First-principles data

HSE06@PBE gives Na3SbS4 [I-43m] (+6.75% shear strain between [001] and [110]) a calculated band gap of 2.9 eV.
WC predicts that In2NP [P-3m1] has a density of states within about 0.2 eV of the Fermi level of 0.401 states/eV per atom.